Formula  Symmetry  Case  Method  Remark  Result
HfTi2N3  Pnma  (010) surface  DFT-r2SCAN  -  electron work function 2.47 eV
(3 1 0)-oriented tetragonal ScZr4N4 surface  I4/m  -  DFT-r2SCAN  on (310), next to Zr  kinetic barrier to dissociation of surface-bound H2 with the r2SCAN meta-GGA 0.32 eV; r2SCAN E_act for surface dissociation of H2 (gas-phase initial state) 0.09 eV; energy of the H2 dissociation transition state with the r2SCAN functional 0.09 eV